According to HSE03, a neutral Ti vacancy (14-fold site) in Ti5Ge2Si (Fmmm) (32-atom cell) has a N(E) within ~0.4 eV of E_F of 0.795 states/eV per atom.
According to BEEF-vdW, a neutral Mn vacancy in TiMnO4 (P2/c) (24-atom cell, from the pure elements) (remark: not the ground state; doubtful: it includes the strain energy of another functional's geometry) has a formation energy E_f of 8.43 eV.
At the r²SCAN+SOC level, Li substituting for Mo in TaMoN (tantalum molybdenum nitride) (P4/nmm) (25% Li) shows a N(E) within ~0.4 eV of E_F of 0.383 states/eV per atom.
At the r2SCAN level, Pt substituting for Co in intermetallic MgLaCoAl2 (P4/mmm) (1 in 8) shows a unit-cell edge length a of 4.600 angstrom, a c lattice constant of 4.782 angstrom, a ⟨d_NN⟩ (dopant site, 6-fold coordination) of 2.440 angstrom and an atomic volume change ΔΩ/Ω_0 of 1.617 %.
According to PBEsol, B substituting for O in anti-ThCr2Si2-type BiLa2O2 (10% B) has a N(E) within ~0.4 eV of E_F of 0.240 states/eV per atom.
At the rVV10 level, a neutral Te-on-Se antisite defect (site 3 of 3) in a sheet of Pt2Se3Te (24-atom cell, from the pure elements) shows a formation energy E_f of 0.01 eV.
At the HSE06 level, MgZn2Te3 (magnesium zinc telluride) (Cmc21) shows a calculated largest gap near E_F of 2.438 eV and a calculated energy of the lowest unoccupied state relative to the highest occupied state of 2.438 eV.
According to r2SCAN, AgYOSe (R-3m) has a calculated largest gap near E_F of 1.065 eV and a calculated energy of the lowest unoccupied state relative to the highest occupied state of 1.065 eV.
At the HSE06 level, Sb substituting for S (site 1 of 2) in a sheet of TiS2I2 (1 in 12) shows a calculated energy of the lowest unoccupied state relative to the highest occupied state of 0.852 eV, a net spin magnetization integrated over the cell of 1 μB and a largest single-site spin moment (m_max) of 0.368 μB.
At the mTASK level, the (11-20) facet of BaAlSnH (barium aluminum tin hydride) (P3m1) (9.1 Å film) shows a CBM depth below vacuum of 2.37 eV.
At the PBEsol level, the neutral N interstitial in intermetallic ScZr2Al (P4/mmm) (32-atom cell, from the pure elements) shows a formation energy E_f of -3.61 eV.
At the SevenNet-l3i5 (machine-learned potential) level, ZnCuO2 (zinc copper oxide) (P4/mmm) shows a Voigt–Reuss–Hill shear modulus of 53.25 GPa, a VRH-averaged elastic modulus E of 144.5 GPa, an enthalpy of mixing ΔH_mix from the Fm-3m end members ZnO and CuO of 1.002 meV/atom, a Poisson's ratio (Voigt–Reuss–Hill average) of 0.357, an aggregate compressional wave velocity V_P of 5.930 km/s and a speed of sound (shear waves, polycrystal) of 2.798 km/s.
According to HSE06+D3, a sheet of TeSe2 (C2) (5 layers) has a calculated band gap of 1.80 eV.
According to r²SCAN+D3(BJ), Ca2CdO3 (calcium cadmium oxide) (Immm) (remark: doubtful) has a m_h* (harmonic average over directions) of 1.145 m_0.
At the SevenNet-0 (machine-learned potential) level, Zr3TaPt2Ge4 (zirconium tantalum platinum germanide) (Cm) shows a formation energy from the elements of -0.73 eV per atom.
According to BEEF-vdW, SnCdSe2 (R3m) has a calculated band gap of 0.79 eV.
At the r2SCAN level, Ni substituting for Mn in Mn2CoB2 (manganese cobalt boride) (Cmmm) (12.5% Ni) shows a N(E) within ~0.4 eV of E_F of 0.470 states/eV per atom, a spin polarisation of the electronic states near the Fermi level of -9.52 %, a net spin magnetization integrated over the cell of 22.55 μB and a largest single-site spin moment (m_max) of 2.636 μB.
According to r2SCAN, BeSiSb2(110) surface (I-42d) (8.2 Å film) has a VBM depth below vacuum of 4.92 eV.
At the PET-OMat-S (machine-learned potential) level, a neutral vacancy on the Y sublattice (next to 12 Ni, 1 Pt and 3 Y) in intermetallic Y3PtNi8 (Cm) (36-atom cell, from the pure elements) shows a formation energy E_f of 2.62 eV.
At the vdW-DF2 level, Zr6NO2 (Pnnm) (remark: doubtful: it includes the strain energy of another functional's geometry) shows a formation energy from the elements of -1.66 eV per atom.
According to SevenNet-0 (machine-learned potential), Mn substituting for Mo in D019 MoCo3 (P63/mmc) (1 in 6) has an energy of substitution of 0.31 eV.
At the HSE06 level, a neutral native Pm interstitial in Pm2O3 (promethium oxide) (P-3m1) (30-atom cell, O-rich) (remark: doubtful: it includes the strain energy of another functional's geometry) shows a formation energy E_f of 14.28 eV.
According to PBEsol, a neutral Fe-on-Pt antisite in Zr2FePtSb2 (I-42d) (24-atom cell, from the pure elements) has a formation energy E_f of 2.04 eV.
According to r²SCAN+D3(BJ)-ATM, Ge substituting for As in AsNbO4 (P21) (1 in 4) has a net spin magnetization integrated over the cell of 1 μB and a largest single-site spin moment (m_max) of 0.151 μB.
As measured, SnS (Pnma) has a formation enthalpy of -102 kJ/mol. At the r2SCAN level, SnS (tin sulfide) (P212121) shows a formation energy from the elements of -0.49 eV per atom.
According to r²SCAN+rVV10, Cs2PdTe2 (cesium palladium telluride) (Immm) has a formation energy from the elements of -0.98 eV per atom.
At the G0W0+BSE level, Li5AgO4 (C2/m) shows an exciton binding energy (lowest direct state) of 1.900 eV.
At the HSE06 level, As substituting for Si (4-fold site) in CaNiSi2 (calcium nickel silicide) (C2/c) (1 in 16) shows a N(E) within ~0.4 eV of E_F of 0.309 states/eV per atom.
At the HSE06 level, HfTiNi2Si2 (hafnium titanium nickel silicide) (Cm) shows a calculated band gap of 0.95 eV.
At the r2SCAN level, a neutral Ti vacancy in Ba2Ti2O5 (P4/mmm) (36-atom cell) shows an average outward displacement of the defect's nearest neighbors of 0.259 angstrom and a largest atomic shift in the host crystal of 0.375 angstrom.
According to PBE0, CuAgAl2Te4 (copper silver aluminum telluride) (I-4) has a calculated band gap of 2.71 eV.
According to HSE06, the (10-10) surface of TaW4Mo (P-3m1) (11.7 Å film) (remark: doubtful: it includes the strain energy of another functional's geometry) has a surface energy γ of 3.91 J/m2.